formula	system	method	remark	result
the reaction Mo(NH2)Cp2* → Mo(NH2)(Cp)* + (Cp)* on Mo/N-terminated β-Mo2N(001)	-	harmonic transition-state theory on r2SCAN+rVV10//rev-vdW-DF2	the same calculation in rev-vdW-DF2 missed its lab check on barriers	200 °C forward rate constant, log10(k/s⁻¹) 4.9; 300 °C forward rate constant, log10(k/s⁻¹) 6.3; 400 °C forward rate constant, log10(k/s⁻¹) 7.3; log₁₀(k_−1/s⁻¹), reverse step, per site with θ = 1 for each reacting adsorbate, T = 300 °C -0.6
the reaction BH3* → BH2* + H* on Ru(10-15)	-	harmonic transition-state theory on r2SCAN+rVV10//rev-vdW-DF2	the same calculation in rev-vdW-DF2 missed its lab check on barriers	200 °C forward rate constant, log10(k/s⁻¹) 13.0; 300 °C forward rate constant, log10(k/s⁻¹) 13.1; 400 °C forward rate constant, log10(k/s⁻¹) 13.1; log₁₀(k_−1/s⁻¹), reverse step, per site with θ = 1 for each reacting adsorbate, T = 300 °C 8.2; base-10 logarithm of the reactive sticking coefficient at 300 °C 0.0
loss of one H atom from adsorbed CCHCH<sub>2</sub>CCCHCHC to the Ir(211) surface, leaving CCHCHCCCH<sub>2</sub>CC* and H*	-	harmonic transition-state theory on RPBE//rev-vdW-DF2	-	200 °C forward rate constant, log10(k/s⁻¹) 11.4; 300 °C forward rate constant, log10(k/s⁻¹) 11.9; 400 °C forward rate constant, log10(k/s⁻¹) 12.3; log₁₀(k_−1/s⁻¹), reverse step, per site with θ = 1 for each reacting adsorbate, T = 300 °C 5.2
elementary step SiH<sub>2</sub>N(C(CH<sub>3</sub>)(NCH<sub>3</sub>))(CH<sub>3</sub>)* → SiHN(C(CH<sub>3</sub>)(NCH<sub>3</sub>))(CH<sub>3</sub>)* + H* on NiSi(111) with mixed Ni/Si termination	-	harmonic transition-state theory on r2SCAN+rVV10//rev-vdW-DF2	the same calculation in rev-vdW-DF2 missed its lab check on barriers; the barrier may be too low, as DFT didn't follow the whole path	200 °C forward rate constant, log10(k/s⁻¹) 6.7; 300 °C forward rate constant, log10(k/s⁻¹) 8.1; 400 °C forward rate constant, log10(k/s⁻¹) 9.0
fragmentation SiH<sub>2</sub>CH<sub>3</sub>(a) → CH<sub>3</sub>(a) + SiH<sub>2</sub>(a) on (210)-oriented HfSi with silicon termination (axis convention b < c < a)	-	harmonic transition-state theory on RPBE//rev-vdW-DF2	the barrier may be far too high, as the path may not begin at the reactant's lowest pose	200 °C forward rate constant, log10(k/s⁻¹) -1.2; 300 °C forward rate constant, log10(k/s⁻¹) 1.3; 400 °C forward rate constant, log10(k/s⁻¹) 3.0; log₁₀(k_−1/s⁻¹), reverse step, per site with θ = 1 for each reacting adsorbate, T = 300 °C 9.3
reaction dmap* + O* → CH3N(CH2)CH2CH(CH3)O* + OH* on Ni(111)	dmap: 1-dimethylamino-2-propoxide	harmonic transition-state theory on optB88-vdW//rev-vdW-DF2	the same calculation in rev-vdW-DF2 missed its lab check on barriers	log10(k<sub>f</sub>/s⁻¹) at 200 °C, per site at unit coverages -1.7; log10(k<sub>f</sub>/s⁻¹) at 300 °C, per site at unit coverages 0.8; log10(k<sub>f</sub>/s⁻¹) at 400 °C, per site at unit coverages 2.6; log₁₀(k_−1/s⁻¹), reverse step, per site with θ = 1 for each reacting adsorbate, T = 300 °C 3.0
the reaction SiClCH3* → SiCH3* + Cl* on Si-terminated NbSi2(10-12)	-	harmonic transition-state theory on rev-vdW-DF2	this method missed its lab check on barriers; only an estimate, as no saddle converged	200 °C forward rate constant, log10(k/s⁻¹) 10.7; 300 °C forward rate constant, log10(k/s⁻¹) 11.0; 400 °C forward rate constant, log10(k/s⁻¹) 11.3; log₁₀(k_−1/s⁻¹), reverse step, per site with θ = 1 for each reacting adsorbate, T = 300 °C 3.4
Mo(111) surface reaction MoO(N(CH<sub>3</sub>)<sub>2</sub>) → MoO + N(CH<sub>3</sub>)<sub>2</sub> (all species adsorbed)	-	harmonic transition-state theory on r2SCAN+rVV10//rev-vdW-DF2	the same calculation in rev-vdW-DF2 missed its lab check on barriers	200 °C forward rate constant, log10(k/s⁻¹) 5.6; 300 °C forward rate constant, log10(k/s⁻¹) 7.0; 400 °C forward rate constant, log10(k/s⁻¹) 7.9; log₁₀(k_−1/s⁻¹), reverse step, per site with θ = 1 for each reacting adsorbate, T = 300 °C 9.0
the reaction NO* → N* + O* on Co/Si-terminated CoSi2(110)	-	harmonic transition-state theory on r2SCAN+rVV10//rev-vdW-DF2	the same calculation in rev-vdW-DF2 missed its lab check on barriers	200 °C forward rate constant, log10(k/s⁻¹) 10.0; 300 °C forward rate constant, log10(k/s⁻¹) 10.3; 400 °C forward rate constant, log10(k/s⁻¹) 10.6; log₁₀(k_−1/s⁻¹), reverse step, per site with θ = 1 for each reacting adsorbate, T = 300 °C -17.2
reaction Al(C2H5)(Cp)* → Al(C2H5)* + (Cp)* on Al/Co-terminated CoAl(110)	-	harmonic transition-state theory on r2SCAN+rVV10//rev-vdW-DF2	the same calculation in rev-vdW-DF2 missed its lab check on barriers; the slab's lower magnetic state isn't used	200 °C forward rate constant, log10(k/s⁻¹) 7.0; 300 °C forward rate constant, log10(k/s⁻¹) 8.2; 400 °C forward rate constant, log10(k/s⁻¹) 9.0; log₁₀(k_−1/s⁻¹), reverse step, per site with θ = 1 for each reacting adsorbate, T = 300 °C 9.5
reaction TiCpCl3* → Ti(cyclo[CCHCHCHCH])Cl3* + H* on Si-terminated C54-TiSi2(111) precovered with 8.8 Cl per nm²	1.36 nm² cell	harmonic transition-state theory on r2SCAN+rVV10//rev-vdW-DF2	the same calculation in rev-vdW-DF2 missed its lab check on clean surfaces' barriers; the surface itself rearranges; the layer rearranges into a lower form than its reference; the barrier may be too high, as the path starts above the reactants' lowest state; counts from the reactant's rearranged layer; the top may be too high, as its layer is in a higher form than the reactant's; the search may have missed a lower arrangement of the layer; may include a further rebuilding of the surface; may be too fast, as any rise to the separated fragments isn't counted	200 °C forward rate constant, log10(k/s⁻¹) -15.4; 300 °C forward rate constant, log10(k/s⁻¹) -10.6; 400 °C forward rate constant, log10(k/s⁻¹) -7.2
elementary step CH<sub>3</sub>OH* → CH<sub>2</sub>OH* + H* on the Si-terminated (011) surface of IrSi (axes b < a < c)	-	harmonic transition-state theory on rev-vdW-DF2	this method missed its lab check on barriers	200 °C forward rate constant, log10(k/s⁻¹) -2.2; 300 °C forward rate constant, log10(k/s⁻¹) 0.2; 400 °C forward rate constant, log10(k/s⁻¹) 2.0; log₁₀(k_−1/s⁻¹), reverse step, per site with θ = 1 for each reacting adsorbate, T = 300 °C 2.4; base-10 logarithm of the reactive sticking coefficient at 300 °C -8.1
reaction Al(CH3)2(Cp)* → Al(CH3)(Cp)* + CH3* on Al-terminated γ-TiAl(110)	-	harmonic transition-state theory on optB88-vdW//rev-vdW-DF2	the same calculation in rev-vdW-DF2 missed its lab check on barriers; the saddle has no imaginary mode on a rigid slab	200 °C forward rate constant, log10(k/s⁻¹) 12.5; 300 °C forward rate constant, log10(k/s⁻¹) 12.5; 400 °C forward rate constant, log10(k/s⁻¹) 12.5; log₁₀(k_−1/s⁻¹), reverse step, per site with θ = 1 for each reacting adsorbate, T = 300 °C 10.5; base-10 logarithm of the reactive sticking coefficient at 300 °C 0.0
loss of one H atom from adsorbed CH<sub>2</sub>CHC(O)CHCHCHC to the Rh(111) surface, leaving CH<sub>2</sub>CHC(O)CHCCHC* and H*	-	harmonic transition-state theory on rev-vdW-DF2	this method missed its lab check on barriers	200 °C forward rate constant, log10(k/s⁻¹) 8.1; 300 °C forward rate constant, log10(k/s⁻¹) 9.1; 400 °C forward rate constant, log10(k/s⁻¹) 9.7; log₁₀(k_−1/s⁻¹), reverse step, per site with θ = 1 for each reacting adsorbate, T = 300 °C 8.4
SiHOH_ads → SiOH_ads + H_ads on silicon-terminated Mo<sub>5</sub>Si<sub>3</sub>(110)	-	harmonic transition-state theory on optB88-vdW//rev-vdW-DF2	the same calculation in rev-vdW-DF2 missed its lab check on barriers; the barrier may be too low, as DFT didn't follow the whole path	200 °C forward rate constant, log10(k/s⁻¹) 7.0; 300 °C forward rate constant, log10(k/s⁻¹) 8.0; 400 °C forward rate constant, log10(k/s⁻¹) 8.7; log₁₀(k_−1/s⁻¹), reverse step, per site with θ = 1 for each reacting adsorbate, T = 300 °C 5.8
elementary step C<sub>2</sub>H<sub>4</sub>* → 2CH<sub>2</sub>* on the W(110) surface	-	harmonic transition-state theory on RPBE//rev-vdW-DF2	-	200 °C forward rate constant, log10(k/s⁻¹) 5.0; 300 °C forward rate constant, log10(k/s⁻¹) 6.4; 400 °C forward rate constant, log10(k/s⁻¹) 7.5; log₁₀(k_−1/s⁻¹), reverse step, per site with θ = 1 for each reacting adsorbate, T = 300 °C 1.9; base-10 logarithm of the reactive sticking coefficient at 300 °C -1.2
CH<sub>3</sub>CCHCCH<sub>2</sub>(ads) → CH<sub>3</sub>CCHCCH(ads) + H(ads) on IrAl(110) with mixed Al/Ir termination	-	harmonic transition-state theory on rev-vdW-DF2	this method missed its lab check on barriers	200 °C forward rate constant, log10(k/s⁻¹) 9.0; 300 °C forward rate constant, log10(k/s⁻¹) 9.7; 400 °C forward rate constant, log10(k/s⁻¹) 10.2; log₁₀(k_−1/s⁻¹), reverse step, per site with θ = 1 for each reacting adsorbate, T = 300 °C 4.6
elementary step SiCl<sub>2</sub>I* → SiClI* + Cl* on the Si-terminated (011) surface of PtSi (axes b < a < c)	-	harmonic transition-state theory on r2SCAN+rVV10//rev-vdW-DF2	the same calculation in rev-vdW-DF2 missed its lab check on barriers	200 °C forward rate constant, log10(k/s⁻¹) 7.9; 300 °C forward rate constant, log10(k/s⁻¹) 8.7; 400 °C forward rate constant, log10(k/s⁻¹) 9.3; log₁₀(k_−1/s⁻¹), reverse step, per site with θ = 1 for each reacting adsorbate, T = 300 °C 5.2
hydrogen transfer from adsorbed Ta(NH)Br<sub>2</sub> to the N-terminated ε-TaN(10-11) surface to form adsorbed TaNBr<sub>2</sub>	-	harmonic transition-state theory on rev-vdW-DF2	this method missed its lab check on barriers	200 °C forward rate constant, log10(k/s⁻¹) 3.5; 300 °C forward rate constant, log10(k/s⁻¹) 5.2; 400 °C forward rate constant, log10(k/s⁻¹) 6.4; log₁₀(k_−1/s⁻¹), reverse step, per site with θ = 1 for each reacting adsorbate, T = 300 °C -1.5
reaction Ru(acac)2* → Ru(CH3C(O)CC(CH3)O)(acac)* + H* on Al-terminated RuAl(100)	acac: acetylacetonate	harmonic transition-state theory on optB88-vdW//rev-vdW-DF2	the same calculation in rev-vdW-DF2 missed its lab check on barriers; the barrier may be too low, as DFT didn't follow the whole path	200 °C forward rate constant, log10(k/s⁻¹) -7.0; 300 °C forward rate constant, log10(k/s⁻¹) -3.4; 400 °C forward rate constant, log10(k/s⁻¹) -0.9; log₁₀(k_−1/s⁻¹), reverse step, per site with θ = 1 for each reacting adsorbate, T = 300 °C -5.4
reaction AlH(N(CH3)2)2* → AlH(N(CH3)2)* + N(CH3)2* on Al-terminated θ-CuAl2(001)	-	harmonic transition-state theory on optB88-vdW//rev-vdW-DF2	the same calculation in rev-vdW-DF2 missed its lab check on barriers	200 °C forward rate constant, log10(k/s⁻¹) 8.7; 300 °C forward rate constant, log10(k/s⁻¹) 9.5; 400 °C forward rate constant, log10(k/s⁻¹) 10.2; log₁₀(k_−1/s⁻¹), reverse step, per site with θ = 1 for each reacting adsorbate, T = 300 °C 10.4; base-10 logarithm of the reactive sticking coefficient at 300 °C 0.0
the reaction CoCl2* + BH2* → CoCl* + BH2Cl* on Co(0001)	-	harmonic transition-state theory on rev-vdW-DF2	this method missed its lab check on barriers; the saddle is only one stage's, and another may be higher; DFT didn't follow the whole path	log10(k<sub>f</sub>/s⁻¹) at 200 °C, per site at unit coverages 6.5; log10(k<sub>f</sub>/s⁻¹) at 300 °C, per site at unit coverages 7.4; log10(k<sub>f</sub>/s⁻¹) at 400 °C, per site at unit coverages 8.1; log₁₀(k_−1/s⁻¹), reverse step, per site with θ = 1 for each reacting adsorbate, T = 300 °C 10.8
CH<sub>3</sub>CH<sub>2</sub>CH<sub>3</sub>_ads → CH<sub>3</sub>CH<sub>2</sub>CH<sub>2</sub>_ads + H_ads on silicon-terminated Mo<sub>3</sub>Si(110)	-	harmonic transition-state theory on rev-vdW-DF2	this method missed its lab check on barriers; the barrier may be too low, as DFT didn't follow the whole path	200 °C forward rate constant, log10(k/s⁻¹) 0.8; 300 °C forward rate constant, log10(k/s⁻¹) 2.7; 400 °C forward rate constant, log10(k/s⁻¹) 4.0; log₁₀(k_−1/s⁻¹), reverse step, per site with θ = 1 for each reacting adsorbate, T = 300 °C 5.1; base-10 logarithm of the reactive sticking coefficient at 300 °C -9.6
reaction MoOCl4* + SiH3* → MoOCl3* + SiH3Cl* on Si-terminated hexagonal MoSi2(10-11)	-	harmonic transition-state theory on optB88-vdW//rev-vdW-DF2	the same calculation in rev-vdW-DF2 missed its lab check on barriers; close to its periodic image, so may depend on the cell's size; only an estimate, as no saddle converged; further bonds break past the saddle	log10(k<sub>f</sub>/s⁻¹) at 200 °C, per site at unit coverages -6.5; log10(k<sub>f</sub>/s⁻¹) at 300 °C, per site at unit coverages -3.1; log10(k<sub>f</sub>/s⁻¹) at 400 °C, per site at unit coverages -0.8; log₁₀(k_−1/s⁻¹), reverse step, per site with θ = 1 for each reacting adsorbate, T = 300 °C -4.9